scalar-relativistic MP2 run on isolated neutral Sc–Pt diatomic system, lowest electronic state found, classical scattering, repulsive part of the potential, vs. center-of-mass energy (remark: not checked against measurements; far from CCSD(T), as second order isn't enough) finished: diffusion cross section at 100 eV = 4.12 Å²